PET-OMat-S (machine-learned potential) run on Pt2AgB [R3m] finished: average volume per atom = 14.7 Å3/atom
LAK run on ordered Hg0.25Mg0.75Te0.25Se0.75 [R3m] finished: m_e* = 0.18 m0